Task: estimate the r2SCAN+rVV10 result for LiSrN [Pnma, orthorhombic].
Answer: density 3.67 g/cm³ and cohesive energy 3.43 eV/atom

Q: What does DFT-r2SCAN give for Ta12Al [R-3m, rhombohedral]?
A: The density is 15.42 g/cm³, the energy above competing phases is 155 meV/atom, the cohesive energy is 7.55 eV/atom and the states at Fermi level is 0.86 per eV per atom.